First-principles data

1. bare RuAl(110) surface, ordered monolayer of the alkyne C20H38 (R-C≡CH → RCC* + ½ H2, R = octadecyl), 3.99 × 10¹⁴ molecules/cm², 1 per cell: r2SCAN+rVV10 on rev-vdW-DF2 geometries (remark: this kind of calculation missed its lab check; r2SCAN+rVV10's magnetism here may be an artefact; such changes were mostly too negative) ΔΦ -0.76 eV
2. adsorbate-free rutile-type SnO₂(110), ordered monolayer of the carboxylic acid C12H25NO2 (R-COOH → RCOO* + H*, R = 11-aminoundecyl, H* on a surface anion), 2.33 × 10¹⁴ molecules/cm², 1 per cell: optB88-vdW on rev-vdW-DF2 geometries (remark: this kind of calculation missed its lab check; sensitive to the slab's thickness; such changes were mostly too negative) Φ_coated − Φ_uncoated (step in E_vac at zero band bending) -2.47 eV
3. clean Ni(111), ordered monolayer of the thiol C12H26S (R-SH → RS* + ½ H2, R = dodecyl), 3.85 × 10¹⁴ molecules/cm², 1 per cell: BEEF-vdW on rev-vdW-DF2 geometries (remark: this kind of calculation missed its lab check; such changes were mostly too negative) ΔΦ -1.76 eV
4. bare rutile GeO2(110), ordered monolayer of the carboxylic acid C5H10O2 (R-COOH → RCOO* + H*, R = butyl, H* on a surface anion), 2.8 molecules per nm², 1 per cell: optB88-vdW on rev-vdW-DF2 geometries (remark: this kind of calculation missed its lab check; sensitive to the slab's thickness; such changes were mostly too negative) Φ_coated − Φ_uncoated (step in E_vac at zero band bending) -2.46 eV
5. hydroxylated monoclinic HfO2(-111), with 2.3 terminal OH and 2.3 bridging OH per nm², ordered monolayer of the aminosilane C8H21NSi (O-H* + R-SiMe2(NMe2) → O-SiMe2R* + HNMe2, R = butyl), 2.29 molecules per nm², 1 per cell: BEEF-vdW on rev-vdW-DF2 geometries (remark: this kind of calculation missed its lab check; such changes were mostly too negative) Φ_coated − Φ_uncoated (step in E_vac at zero band bending) -0.27 eV
6. bare Re(0001), ordered monolayer of the phosphonic acid C6H7O3P (R-PO(OH)2 → RPO3H* + ½ H2, R = phenyl), 5.08 molecules per nm², 2 per cell: optB88-vdW on rev-vdW-DF2 geometries (remark: this kind of calculation missed its lab check; such changes were mostly too negative; noisy by about 0.05 eV) ΔΦ -2.70 eV
7. clean Nb(110), ordered monolayer of the carboxylic acid C19H38O2 (R-COOH → RCOO* + ½ H2, R = octadecyl), 3.72 × 10¹⁴ molecules/cm², 2 per cell: BEEF-vdW on rev-vdW-DF2 geometries (remark: this kind of calculation missed its lab check; such changes were mostly too negative; a carboxylate has bent over, and binds through its carbon too) ΔΦ -0.90 eV
8. clean Ir(111), ordered monolayer of the phosphonic acid C7H9O3P (R-PO(OH)2 → RPO3H* + ½ H2, R = benzyl), 3.93 × 10¹⁴ molecules/cm², 2 per cell: BEEF-vdW on rev-vdW-DF2 geometries (remark: this kind of calculation missed its lab check; such changes were mostly too negative) ΔΦ -2.10 eV
9. clean Ag(111), ordered monolayer of the thiol C11H22S (R-SH → RS* + ½ H2, R = undec-10-enyl), 4.63 × 10¹⁴ molecules/cm², 1 per cell: BEEF-vdW on rev-vdW-DF2 geometries (remark: this kind of calculation missed its lab check; without the metal adatoms that real thiolates bind; such changes were mostly too negative) ΔΦ 0.00 eV
10. clean Pt(111), ordered monolayer of the phosphonic acid C12H24F3O3P (R-PO(OH)2 → RPO3H* + ½ H2, R = 12,12,12-trifluorododecyl), 4.28 × 10¹⁴ molecules/cm², 2 per cell: optB88-vdW on rev-vdW-DF2 geometries (remark: this kind of calculation missed its lab check; such changes were mostly too negative; noisy by about 0.05 eV) ΔΦ -0.16 eV
11. bare tetragonal SrTiO3(001), TiO2-ended, ordered monolayer of the phosphonic acid C4H11O3P (R-PO(OH)2 → RPO3H* + H*, R = butyl, H* on a surface anion), 4.95 × 10¹⁴ molecules/cm², 3 per cell: rev-vdW-DF2 (remark: this kind of calculation missed its lab check; such changes were mostly too negative; a proton has passed between the heads, so the equation gives their average form) Φ_coated − Φ_uncoated (step in E_vac at zero band bending) -0.83 eV
12. bare ZrN(100) surface, ordered monolayer of the phosphonic acid C4H11O3P (R-PO(OH)2 → RPO3H* + ½ H2, R = butyl), 4.77 × 10¹⁴ molecules/cm², 1 per cell: optB88-vdW on rev-vdW-DF2 geometries (remark: this kind of calculation missed its lab check; such changes were mostly too negative; noisy by about 0.05 eV) ΔΦ 0.23 eV
13. β-Ga₂O₃, clean (010) surface, ordered monolayer of the amine C18H39N (R-NH2 → RNH2*, R = octadecyl), 2.91 × 10¹⁴ molecules/cm², 2 per cell: rev-vdW-DF2 (remark: this kind of calculation missed its lab check; such changes were mostly too negative; includes a rearrangement of the surface) Φ_coated − Φ_uncoated (step in E_vac at zero band bending) -1.77 eV
14. bare θ-TaN(0001), ending in Ta, ordered monolayer of the amine C12H27N (R-NH2 → RNH2*, R = dodecyl), 3.84 × 10¹⁴ molecules/cm², 2 per cell: optB88-vdW on rev-vdW-DF2 geometries (remark: this kind of calculation missed its lab check; such changes were mostly too negative; noisy by about 0.05 eV) ΔΦ -2.55 eV
15. clean Cu(110), ordered monolayer of the amine C6H7N (R-NH2 → RNH2*, R = phenyl), 3.19 × 10¹⁴ molecules/cm², 2 per cell: optB88-vdW on rev-vdW-DF2 geometries (remark: this kind of calculation missed its lab check; such changes were mostly too negative; noisy by about 0.05 eV; a thicker slab binds a little more weakly) ΔΦ -1.56 eV
16. hexagonal 4H-SiC(0001) with one OH per top-layer Si, ordered monolayer of the silanetriol C11H27NO3Si (O-H* + R-Si(OH)3 → O-Si(OH)2R* + H2O, R = 11-aminoundecyl), 4.07 × 10¹⁴ molecules/cm², 1 per cell: rev-vdW-DF2 (remark: this kind of calculation missed its lab check; on the hexagonally stacked one of this polytype's two terraces; such changes were mostly too negative; the silanes aren't cross-linked; the uncoated slab has two close forms, which differ in work function) Φ_coated − Φ_uncoated (step in E_vac at zero band bending) -0.26 eV
17. clean Co(0001), ordered monolayer of the phosphonic acid C7H9O3P (R-PO(OH)2 → RPO3H* + ½ H2, R = benzyl), 4.76 × 10¹⁴ molecules/cm², 2 per cell: optB88-vdW on rev-vdW-DF2 geometries (remark: this kind of calculation missed its lab check; such changes were mostly too negative; noisy by about 0.05 eV) ΔΦ -1.47 eV
18. adsorbate-free wurtzite-structure ZnO(101̄0), ordered monolayer of the sulfonic acid C6H6O3S (R-SO3H → RSO3* + H*, R = phenyl, H* on a surface anion), 2.39 × 10¹⁴ molecules/cm², 2 per cell: BEEF-vdW on rev-vdW-DF2 geometries (remark: this kind of calculation missed its lab check; such changes were mostly too negative) Φ_coated − Φ_uncoated (step in E_vac at zero band bending) -0.58 eV
19. bare NiAl(110) surface, ordered monolayer of the carboxylic acid C13H23F3O2 (R-COOH → RCOO* + ½ H2, R = 12,12,12-trifluorododecyl), 2.89 × 10¹⁴ molecules/cm², 1 per cell: rev-vdW-DF2 (remark: this kind of calculation missed its lab check; such changes were mostly too negative) ΔΦ -1.08 eV
20. bare RuO₂(110) surface, ordered monolayer of the amine C4H11N (R-NH2 → RNH2*, R = butyl), 5.1 × 10¹⁴ molecules/cm², 2 per cell: optB88-vdW on rev-vdW-DF2 geometries (remark: this kind of calculation missed its lab check; r2SCAN+rVV10's magnetism here may be an artefact; such changes were mostly too negative; noisy by about 0.05 eV; without spin, though the layer may be magnetic) ΔΦ -2.83 eV
21. clean Ru(101̄0), ordered monolayer of the thiol C4H10S (R-SH → RS* + ½ H2, R = butyl), 4.36 × 10¹⁴ molecules/cm², 1 per cell: r2SCAN+rVV10 on rev-vdW-DF2 geometries (remark: this kind of calculation missed its lab check; such changes were mostly too negative) ΔΦ -1.01 eV
22. bare TiN(100) surface, ordered monolayer of the thiol C6HF5S (R-SH → RS* + ½ H2, R = pentafluorophenyl), 3.74 × 10¹⁴ molecules/cm², 2 per cell: r2SCAN+rVV10 on rev-vdW-DF2 geometries (remark: this kind of calculation missed its lab check; such changes were mostly too negative) ΔΦ 2.81 eV
23. bare Mo(110), ordered monolayer of the carboxylic acid C7H5F9O2 (R-COOH → RCOO* + ½ H2, R = 1H,1H,2H,2H-perfluorohexyl), 2.86 molecules per nm², 1 per cell: optB88-vdW on rev-vdW-DF2 geometries (remark: this kind of calculation missed its lab check; such changes were mostly too negative; noisy by about 0.05 eV; a carboxylate has bent over, and binds through its carbon too) ΔΦ 0.71 eV
24. bare Ta(110), ordered monolayer of the carboxylic acid C12H22O2 (R-COOH → RCOO* + ½ H2, R = undec-10-enyl), 5.21 molecules per nm², 2 per cell: optB88-vdW on rev-vdW-DF2 geometries (remark: this kind of calculation missed its lab check; such changes were mostly too negative; noisy by about 0.05 eV; a carboxylate has bent over, and binds through its carbon too) ΔΦ -0.91 eV
25. clean (101) facet of anatase-phase TiO₂, ordered monolayer of the alcohol C10H5F17O (R-OH → RO* + H*, R = 1H,1H,2H,2H-perfluorodecyl, H* on a surface anion), 3.45 × 10¹⁴ molecules/cm², 2 per cell: optB88-vdW on rev-vdW-DF2 geometries (remark: this kind of calculation missed its lab check; such changes were mostly too negative; protons moved, so the layer isn't quite the equation's product) Φ_coated − Φ_uncoated (step in E_vac at zero band bending) -0.84 eV
26. clean Rh(111), ordered monolayer of the thiol C11H22S (R-SH → RS* + ½ H2, R = undec-10-enyl), 4.6 × 10¹⁴ molecules/cm², 2 per cell: BEEF-vdW on rev-vdW-DF2 geometries (remark: this kind of calculation missed its lab check; such changes were mostly too negative) ΔΦ -1.22 eV
27. β-Mo₂N, clean (001) surface, ordered monolayer of the phosphonic acid C18H39O3P (R-PO(OH)2 → RPO3H* + ½ H2, R = octadecyl), 3.69 × 10¹⁴ molecules/cm², 2 per cell: BEEF-vdW on rev-vdW-DF2 geometries (remark: this kind of calculation missed its lab check; r2SCAN+rVV10's magnetism here may be an artefact; such changes were mostly too negative; protons moved, so the layer isn't quite the equation's product) ΔΦ -0.92 eV
28. bare Au(111), ordered monolayer of the amine C18H39N (R-NH2 → RNH2*, R = octadecyl), 5.49 molecules per nm², 2 per cell: r2SCAN+rVV10 on rev-vdW-DF2 geometries (remark: this kind of calculation missed its lab check; such changes were mostly too negative; without the herringbone reconstruction; not every molecule is bonded to the surface) ΔΦ -2.14 eV
29. Si(111), with one OH on each top Si atom, ordered monolayer of the silanetriol C10H7F17O3Si (O-H* + R-Si(OH)3 → O-Si(OH)2R* + H2O, R = 1H,1H,2H,2H-perfluorodecyl), 2.61 × 10¹⁴ molecules/cm², 1 per cell: optB88-vdW on rev-vdW-DF2 geometries (remark: this kind of calculation missed its lab check; such changes were mostly too negative; the silanes aren't cross-linked) Φ_coated − Φ_uncoated (step in E_vac at zero band bending) 0.38 eV
30. bare GaN(101̄0) surface, ordered monolayer of the carboxylic acid C7H5F9O2 (R-COOH → RCOO* + H*, R = 1H,1H,2H,2H-perfluorohexyl, H* on a surface anion), 3.04 × 10¹⁴ molecules/cm², 1 per cell: BEEF-vdW on rev-vdW-DF2 geometries (remark: this kind of calculation missed its lab check; such changes were mostly too negative) Φ_coated − Φ_uncoated (step in E_vac at zero band bending) 0.15 eV
31. bare Al(111), ordered monolayer of the amine C6H7N (R-NH2 → RNH2*, R = phenyl), 4.15 molecules per nm², 2 per cell: BEEF-vdW on rev-vdW-DF2 geometries (remark: this kind of calculation missed its lab check; such changes were mostly too negative; a thicker slab binds a little more weakly; not every molecule is bonded to the surface) ΔΦ -1.40 eV
32. bare MgO(100) surface, ordered monolayer of the thiol C18H38S (R-SH → RS* + H*, R = octadecyl, H* on a surface anion), 3.79 × 10¹⁴ molecules/cm², 1 per cell: optB88-vdW on rev-vdW-DF2 geometries (remark: this kind of calculation missed its lab check; such changes were mostly too negative; protons moved, so the layer isn't quite the equation's product) Φ_coated − Φ_uncoated (step in E_vac at zero band bending) -0.97 eV